DFT results

Compound	Functional	Remark	Result
amorphous Ta48Hf26Al15Nb11 oxide	r²SCAN+rVV10	a learned potential made the glass	material density 7.035 g/cm^3; Young's modulus 95.5 GPa; avg. CN of cations 5.53; avg. bond length 1.981 Å; energy of formation ΔE$_f$ -3.18 eV/atom
non-crystalline TaLaNbO$_x$ (Ta:La:Nb = 50:25:25)	r²SCAN+rVV10	a learned potential made the glass	material density 6.523 g/cm^3; Young's modulus 82.3 GPa; avg. CN of cations 6.15; avg. bond length 2.139 Å; energy of formation ΔE$_f$ -3.19 eV/atom
a-WIrAu (atomic ratio W:Ir:Au = 50:40:10)	r2SCAN meta-GGA	a learned potential made the glass	material density 19.63 g/cm^3; average coordination number Z 12.0; avg. bond length 2.807 Å; energy of formation ΔE$_f$ 0.141 eV/atom
a-Ni–W–B (63 at.% Ni, 20 at.% W and 17 at.% B)	r2SCAN meta-GGA	a learned potential made the glass	material density 11.62 g/cm^3; average coordination number Z 11.9; avg. bond length 2.472 Å; energy of formation ΔE$_f$ 0.00317 eV/atom
non-crystalline Sb–Te–S (19 at.% Sb, 47 at.% Te and 34 at.% S)	r²SCAN+rVV10	a learned potential made the glass	material density 4.917 g/cm^3; Young's modulus 16.0 GPa; average coordination number Z 2.31; avg. bond length 2.627 Å; energy of formation ΔE$_f$ -0.0146 eV/atom
non-crystalline ZnGeWAlO$_x$ (Zn:Ge:W:Al = 56:28:11:5)	r²SCAN+rVV10	a learned potential made the glass	material density 5.331 g/cm^3; Young's modulus 80.6 GPa; avg. CN of cations 4.48; avg. bond length 1.906 Å; energy of formation ΔE$_f$ -1.85 eV/atom
amorphous La50Hf38Pb12 oxide	r²SCAN+rVV10	a learned potential made the glass	material density 7.702 g/cm^3; Young's modulus 91.4 GPa; avg. CN of cations 6.31; avg. bond length 2.334 Å; energy of formation ΔE$_f$ -3.51 eV/atom
amorphous As24Ge11.5Se36.8S27.7	a learned potential	-	mass density ρ$_m$ 3.554 g/cm^3; atomic density 33.31 atoms/nm³; MCN 2.474
non-crystalline Sn–Ge–Se (5 at.% Sn, 20 at.% Ge and 75 at.% Se)	r²SCAN+rVV10	a learned potential made the glass	material density 4.353 g/cm^3; Young's modulus 15.6 GPa; average coordination number Z 2.51; avg. bond length 2.405 Å; energy of formation ΔE$_f$ -0.155 eV/atom
a-Fe–Cr–B (64 at.% Fe, 10 at.% Cr and 26 at.% B)	r2SCAN meta-GGA	a learned potential made the glass	material density 7.121 g/cm^3; average coordination number Z 12.2; avg. bond length 2.445 Å; energy of formation ΔE$_f$ 0.0422 eV/atom
non-crystalline Si-Zr-O-N (cation ratio Si:Zr = 84:16, N/(N+O) = 0.8)	r²SCAN+rVV10	a learned potential made the glass	material density 3.397 g/cm^3; Young's modulus 189 GPa; avg. CN of cations 4.23; avg. bond length 1.809 Å; energy of formation ΔE$_f$ -1.50 eV/atom
non-crystalline ZnGeWO$_x$ (Zn:Ge:W = 77:13:10)	r²SCAN+rVV10	a learned potential made the glass	material density 5.732 g/cm^3; Young's modulus 80.7 GPa; avg. CN of cations 4.39; avg. bond length 1.945 Å; energy of formation ΔE$_f$ -1.73 eV/atom
amorphous Ge37As6Se57	r²SCAN+rVV10	a learned potential made the glass	material density 4.475 g/cm^3; Young's modulus 21.8 GPa; average coordination number Z 2.80; avg. bond length 2.413 Å; energy of formation ΔE$_f$ -0.154 eV/atom
non-crystalline Si-La-Al-O-N (cation ratio Si:La:Al = 41:30:29, N/(N+O) = 0.2)	a learned potential	-	mass density ρ$_m$ 4.035 g/cm^3; atomic density 72.73 atoms/nm³; cation coordination number (average) 4.985
non-crystalline Mo–Si–B (55 at.% Mo, 5 at.% Si and 40 at.% B)	r2SCAN meta-GGA	a learned potential made the glass	material density 8.238 g/cm^3; average coordination number Z 11.1; avg. bond length 2.548 Å; energy of formation ΔE$_f$ -0.110 eV/atom
non-crystalline SiKBO$_x$ (Si:K:B = 58:24:18)	r²SCAN+rVV10	a learned potential made the glass	material density 2.180 g/cm^3; Young's modulus 39.9 GPa; avg. CN of cations 4.48; avg. bond length 2.050 Å; energy of formation ΔE$_f$ -2.80 eV/atom
non-crystalline germanium titanium oxide (Ti/(Ge+Ti) = 0.37)	r²SCAN+rVV10	a learned potential made the glass	material density 3.786 g/cm^3; Young's modulus 60.2 GPa; avg. CN of cations 4.40; avg. bond length 1.796 Å; energy of formation ΔE$_f$ -2.28 eV/atom
a-Fe–Co–B (55 at.% Fe, 30 at.% Co and 15 at.% B)	r2SCAN meta-GGA	a learned potential made the glass	material density 7.785 g/cm^3; average coordination number Z 12.4; avg. bond length 2.480 Å; energy of formation ΔE$_f$ 0.0233 eV/atom
(Ta2O5)0.459(La2O3)0.275(Nb2O5)0.101(TiO2)0.165 glass	r²SCAN+rVV10	a learned potential made the glass	material density 6.739 g/cm^3; Young's modulus 91.0 GPa; avg. CN of cations 6.24; avg. bond length 2.163 Å; energy of formation ΔE$_f$ -3.29 eV/atom
non-crystalline SiZnO$_x$ (Si:Zn = 64:36)	r²SCAN+rVV10	a learned potential made the glass	material density 3.067 g/cm^3; Young's modulus 62.2 GPa; avg. CN of cations 3.98; avg. bond length 1.747 Å; energy of formation ΔE$_f$ -2.57 eV/atom
non-crystalline boron yttrium aluminum oxide (Y/(B+Y+Al) = 0.32, Al/(B+Y+Al) = 0.18)	r²SCAN+rVV10	a learned potential made the glass	material density 3.527 g/cm^3; Young's modulus 83.9 GPa; avg. CN of cations 4.51; avg. bond length 1.915 Å; energy of formation ΔE$_f$ -3.15 eV/atom
non-crystalline TaZrGeO$_x$ (Ta:Zr:Ge = 40:40:20)	r²SCAN+rVV10	a learned potential made the glass	material density 6.280 g/cm^3; Young's modulus 100 GPa; avg. CN of cations 5.78; avg. bond length 2.016 Å; energy of formation ΔE$_f$ -3.01 eV/atom
non-crystalline Ag–Sb–Se (15 at.% Ag, 35 at.% Sb and 50 at.% Se)	r²SCAN+rVV10	a learned potential made the glass	material density 5.844 g/cm^3; Young's modulus 24.6 GPa; average coordination number Z 3.32; avg. bond length 2.707 Å; energy of formation ΔE$_f$ -0.137 eV/atom
amorphous Si oxynitride with 29% N	r²SCAN+rVV10	a learned potential made the glass	material density 2.420 g/cm^3; Young's modulus 108 GPa; avg. CN of cations 3.97; avg. bond length 1.663 Å; energy of formation ΔE$_f$ -2.28 eV/atom